Simulation summary

crystal  case  functional  remark  result
amorphous Ga2O3  O atom (bonded to 3 Ga; 2.45 Å from the defect) (the lower in shift of 2 such) at an O vacancy holding one H (charge -1; as H on metal; the missing O was bonded to 3 Ga; nearest metals Ga at 1.7 Å, Ga at 1.9 Å, Ga at 2.1 Å, Ga at 3.1 Å and Ga at 3.3 Å)  r²SCAN  not checked against measurements; a learned potential made the glass; metals trap two of the electrons; includes a lasting rearrangement of the glass; without the cell's charged background, about 0.2 eV higher per unit of positive charge; with the core hole its sign may differ  O 1s binding energy shift in the initial-state approximation, relative to the O mean in the pristine film 0.18 eV; initial-state contribution to the O 1s binding energy shift, referenced to the same atom with no defect present 0.04 eV
zero-bias junction of FE HfO2(001) (Pca2_1) with N-terminated TiN(111) on both sides  8 cation planes thick, rock-salt TiN strained to fit the film, abrupt single-domain model, polarization counted from cubic fluorite, at the interface that the polarization points toward  r2SCAN+rVV10  not checked against measurements; an electrode reconstructed; the film reconstructed here  interlayer spacing between the last cation layer of the film and the first electrode layer 2.12 Å; Δz_buckling (first electrode layer) 0.16 Å; Bader charge per unit area of the electrode half nearer the interface -3.46 e/nm²; average Bader charge of the film's outermost O atoms -1.25 e; height of the film's outermost O atom relative to its last cation plane 0.51 Å
cubic boron monoarsenide  Sb_B, most favourable atomic arrangement for each defect charge  r²SCAN  not checked against measurements  relaxation volume (charge state +1, electron reservoir at the VBM) 26.0 Å³; relaxation volume ΔV_rel of the +1 charge state, Fermi energy at the conduction band edge 24.9 Å³; strain derivative of the defect formation energy, dE_f/dε, for biaxial tension in the (001) plane, q = +1, EF at the VBM -351 meV/%; strain coefficient of the formation energy for uniaxial stress along [110], tension positive, charge state q = +1, EF = VBM -173 meV/%
AlN(10-10) slab with each top Al terminated by a single NH2 and each top N by a single H  C atom (in C6H18N3Sn; bonded to 3 H and N; one of 6 alike) of the adsorbed product of the step N-H* + Sn(NMe2)4 → N-Sn(NMe2)3* + HNMe2, surface concentration Γ = 1.08 nm⁻²  HSE06 ΔSCF on r2SCAN+rVV10 geometries  its lab check passed, but had no case like this; the product may have lower forms  C 1s binding energy (referenced to the vacuum level of the adsorbate-free surface, calibrated to one measured line) 289.31 eV
H interstitial in the interfacial region of HfO2 on Ga-terminated (001) GaAs  0.7 Å into the amorphous HfO2 from interface 2, the lower cation-terminated (001) face of GaAs against HfO2, bonded to 1 O at charge +1, bonded to 1 O at charge -1  HSE06  one site in one model  net spin polarization N↑ − N↓ in charge state +1 0.00 μ_B; shortest bond length of the H atom, to O, charge state +1 0.972 Å; partial charge of the hydrogen atom from intrinsic atomic orbitals, charge state +1 0.39 e
gaseous VCl3(SH)  name: trichloro(sulfanyl)vanadium  binary-encounter-Bethe (BEB) theory on Hartree-Fock orbitals with an ωB97M-V threshold  not checked against measurements; its ionization threshold is unsure  k_ion (Maxwellian electrons, kBT = 2 eV) 2.2e-16 m³/s
Si(100)-(2×1) with F-saturated dimers (1 F on each dimer Si)  recoil ejection of SiF from the surface, kick 50° from the outward normal at a random open azimuth to the whole SiF group, which has 3 Si-Si bonds to the surface and whose Si lies 1.51 Å below the highest atom, 1.18 nm² cell at 0 K  HSE06 on r2SCAN geometries  the same calculation in r2SCAN missed its lab check on differences between elements' cohesive energies  unrelaxed removal energy of neutral SiF (all atoms fixed) 6.29 eV
α-cristobalite SiO2(101) surface with 4.9 single silanol groups per nm²  gain peak (mostly the symmetric C-H stretch of CH2 bonded to two C) in the infrared difference spectrum (after less before, reacting groups only, field normal to the surface, 20 cm-1 line width) of the step O-H* + SiMe3(NC4H8) → O-SiMe2(NC4H8)* + CH4, cell covering 1.6 square nanometres  r2SCAN+rVV10  not checked against measurements; the product may have lower forms  integrated absorption intensity A gained per cell, as for one IR line of equal height 6.4 km/mol
the gas-phase protolysis ScH2Cl + H2 → ScH3 + HCl  -  collision-limit rate theory on ωB97M-V//ωB97X-D3(BJ)  this method missed its lab check on rates; no saddle was found, and the real rate may be far lower  base-10 logarithm of an upper limit to the limiting high-pressure rate constant k∞ in cm³ molecule⁻¹ s⁻¹ at 100 °C -39.0; base-10 logarithm of an upper limit to the limiting high-pressure rate constant k∞ in cm³ molecule⁻¹ s⁻¹ at 200 °C -32.6; base-10 logarithm of an upper limit to the limiting high-pressure rate constant k∞ in cm³ molecule⁻¹ s⁻¹ at 300 °C -28.4; base-10 logarithm of an upper limit to the limiting high-pressure rate constant k∞ in cm³ molecule⁻¹ s⁻¹ at 400 °C -25.5
orthorhombic antipolar Hf0.5Zr0.5O2 (space group No. 61, Pbca) containing aluminum on 6.25% and tungsten on 3.12% of its cation sites  σ = 0, single SQS configuration, Zr15Hf14Al2WO64  HSE06 on r2SCAN+rVV10 geometries  not checked against measurements  theoretical energy band gap (counting any defect levels) 4.08 eV
Ir(111) with no preadsorbed species  band of the antisymmetric Ir-O stretch of O bonded to three Ir (2 modes per cell) at the reacting site after the step RuO4 → RuO3* + O*, cell covering 1.0 square nanometres  PBEsol  not checked against measurements; the product may have lower forms  IR intensity per cell with the field normal to the surface 0.0 km/mol
a-Ga-Zn-O (cation ratio Ga:Zn = 5:1)  Ga atom (neighbours O at 1.82, 1.85, 1.87 and 1.89 Å; nearest metal Ga at 2.90 Å), undefected host, quenched structure no. 3  HSE06 ΔSCF on r2SCAN geometries  not checked against measurements; a learned potential made the glass  ΔBE(Ga 2p) relative to the Ga mean in the defect-free film 0.43 eV
an extra Co atom in densified amorphous SiO2  Fermi level at mid-gap  r²SCAN  not checked against measurements; the glass is a bond-switching model  most stable charge state 1 e
clean Cu2O(111)  surface O atom (bonded to 2 Cu, and to Si of the adsorbate; 0.3 Å above the adsorbate-free surface's top heavy atom) beside reacted SiH4 (split into SiH3 (on Cu and O) and H (on Cu)), surface concentration Γ = 0.81 nm⁻²  r2SCAN+rVV10  another termination may be more stable; the surface is metastable, as it has a lower form; includes a rearrangement of the slab; other products may be lower  d_min(O–Cu) 1.84 Å; max. O-Cu bond distance 2.01 Å; interatomic distance of the O-Si bond (substrate to adsorbate) 1.63 Å
clean a-Al2O3 slab  surface Al atom (bonded to 5 O; 3.0 Å below the adsorbate-free surface's top heavy atom) beside reacted InMe3 (split into C2H6In (on O) and CH3 (on Al)), surface concentration Γ = 0.90 nm⁻²  PBEsol ΔSCF on r2SCAN+rVV10 geometries  its lab check passed, but had no case like this; one small patch, and a learned potential made the glass; other products may be lower  Al 2p3/2 BE shift from the substrate signal 0.01 eV
reaction Ti(C6H6)2* → Ti(cyclo[CCHCHCHCHCH])(C6H6)* + H* on N/Ti-terminated TiN(100)  -  rev-vdW-DF2  the barrier may be too low, as DFT didn't follow the whole path  C-H separation at the saddle point for the dissociating bond 1.52 Å; magnitude of the imaginary frequency at the transition state in the rigid-slab approximation 877 cm-1; q_Bader(ads) at the TS -0.47 e; zero-point vibrational energy correction to the forward reaction barrier -0.14 eV